DFT results

reaction of adsorbed TiF2 with adsorbed hydrogen to form adsorbed TiF and adsorbed HF on Si/Ti-terminated C54-TiSi2(131), with cell axes ordered a < b < c by rev-vdW-DF2 → Ti-F separation at the saddle point for the dissociating bond 2.93 Å, dTS(F-H), forming bond 0.99 Å, imaginary frequency of the transition state (magnitude, rigid slab) 59 1/cm, net Bader charge on the adsorbate in the activated complex 0.33 e, zero-point energy correction to the forward activation energy 0.03 eV